DFT results

With r2SCAN ΔSCF on r2SCAN+rVV10 geometries, we obtain for a surface Ta atom (bonded to 5 N, and to C of the adsorbate; 0.6 Å below the adsorbate-free surface's top heavy atom; one of 2 alike) beside intact adsorbed thiophene on distorted cubic TaN(100) without adsorbates (adsorbed at a surface density of 0.65 × 10¹⁴ per cm²) (remark: its lab check passed, but had no case like this; the thin slab distorts; the surface is metastable, as it has a lower form; the slab is probably too thin, so it may be 0.4 eV off) a Ta 4f7/2 core-level shift with respect to the substrate line of -0.15 eV, a Ta 4f7/2 XPS shift due to initial-state effects, measured from the substrate's own peak of -0.22 eV and a final-state term of ΔE_B(Ta 4f7/2) relative to the substrate peak of 0.07 eV.
Calculations on a Ta atom (bonded to 5 N) of intact adsorbed Ta(NMe2)5 on monoclinic HfO2 (-111) surface after fluorination (18.3 × 10¹⁴ F atoms/cm²) (adsorbed at a surface density of 0.76 × 10¹⁴ per cm²) with HSE06 ΔSCF on r2SCAN+rVV10 geometries (remark: not checked against measurements; the surface is metastable, as it has a lower form; a bond of the surface opens; less sure for a transition metal in a compound) yield a Ta 4f7/2 CLS relative to Ta with 5 N neighbors in gaseous Ta(N(CH3)2)5 of 3.56 eV.
Calculations on a Ta atom (in Cl3Ta; bonded to 3 Cl, and to 4 Ta of the surface) of reacted TaCl5 (split into Cl3Ta (on Ta) and 2 × Cl (on Ta)) on pristine tantalum (110) substrate (adsorbed at a surface density of 0.81 × 10¹⁴ per cm²) with r2SCAN ΔSCF on r2SCAN+rVV10 geometries (remark: not checked against measurements; other products may be lower; less sure for a transition metal in a compound) yield a shift in Ta 4f7/2 core ionisation energy (binding energy plus adsorbate-free surface work function) relative to tantalum attached to 5 Cl in TaCl5 gas of -6.07 eV, an initial-state Ta 4f7/2 binding energy shift (vs. Ta bound to 5 Cl in gaseous TaCl5, work function of the adsorbate-free surface added) of -2.75 eV and a final-state (FS) term of the Ta 4f7/2 CLS (ref. Ta bound to 5 Cl in TaCl5 gas, adsorbate-free surface WF added) of -3.32 eV.